Simulation summary

bare TiN(100) versus amorphous SiO2 with 4.1 OH per nm², initial uptake of MoCl5 after the inhibitor butanethiol (100 Pa; a full layer wherever it stays), under 10 Pa of precursor
functional: transition-state theory on rev-vdW-DF2//r2SCAN+rVV10 (no better than guessing on published processes)
remark: this method missed its lab check on sticking probabilities; first steps on ideal surfaces, not a film's selectivity; one patch of a glass that a learned potential made; the limits are for a further step that takes 1 s or no time; the slab has a lower form; this approach missed its lab check on selectivity; uptake on SiO2 may be too low; uptake on TiN(100) is rough
lower-bound log₁₀ uptake-rate ratio, TiN(100)/SiO2, at 250 °C: -24.9
lower-bound log₁₀ uptake-rate ratio, TiN(100)/SiO2, at 400 °C: -19.5
lower-bound log₁₀ uptake-rate ratio, TiN(100)/SiO2, at 550 °C: -18.0
upper estimate of the log10 relative uptake rate, TiN (100) versus SiO2, at 250 °C: -20.2
upper estimate of the log10 relative uptake rate, TiN (100) versus SiO2, at 400 °C: -16.1
upper estimate of the log10 relative uptake rate, TiN (100) versus SiO2, at 550 °C: -13.5